Task: estimate the diffusion Monte Carlo on cohesion (with LDA's fixed nodes) result for BaSrAlSbO6 [F-43m].
Answer: DMC cohesive energy 5.374 eV atom⁻¹

Q: What does r2SCAN+rVV10 give for rhombohedral S [R3̄]?
A: The ΔHf is 0.0 eV atom⁻¹.
As measured, S (monoclinic, P21/c) has a formation enthalpy of 0.3 kJ/mol (relative to orthorhombic S).